Calculated properties

With r²SCAN molecular dynamics, we obtain for the recoil ejection of SiI from the surface of Si(111) with an on-top H monolayer (one per top Si) in which I replaces H at an areal density of 2.6 nm⁻² (kick along the outward normal to the group SiI as a whole, which has 3 Si-Si bonds to the surface and whose Si lies 2.48 Å below the highest atom, 1.15 nm² cell at 0 K, one trajectory after a recoil of 29.13 eV, the departing fragment being the kicked atoms with any ligands that hung on them, less any that have broken away) a magnetic moment within the departing fragment's atomic spheres (at 65.32 fs) of 0.12 μB. With r²SCAN molecular dynamics, we obtain for the recoil ejection of Hf(OH) from the surface of amorphous HfO$_{2}$ bearing 6.7 surface OH per nm² (14.71 eV recoil of Hf(OH) as a whole along the outward surface normal, 6 Hf-O bonds to the surface, Hf 2.22 Å below the highest atom, 1.19 nm² cell, 0 K, single trajectory, departing fragment = kicked atoms plus any ligands still attached, minus any atoms that broke away) (remark: may be off, as the trajectory didn't conserve energy well; a learned potential made the glass) a magnetic moment within the departing fragment's atomic spheres (at 146.52 fs) of 0.00 μB, a magnetic moment within the departing fragment's atomic spheres (at 181.93 fs) of 0.00 μB, a magnetic moment within the departing fragment's atomic spheres (at 214.24 fs) of 0.00 μB and a magnetic moment within the departing fragment's atomic spheres (at 248.78 fs) of 0.00 μB.